r2SCAN meta-GGA gives trigonal RbK₃Se₂O₆ (P3̄, no. 147) an electron effective mass in the ab plane of 1.4 mₑ and an effective mass of electrons along the crystallographic c axis of 1.6 mₑ.
r²SCAN+rVV10 predicts that triclinic C₁₆H₁₂AgClN₂O₄S (P1̄, no. 2) has an electron effective mass m* along a direction tilted 19° from the reciprocal axis b* of 3.8 mₑ, an electron m* at 9° relative to [101̄] of 4.9 mₑ and an electron m* at 25° relative to [11̄1] of 16 mₑ.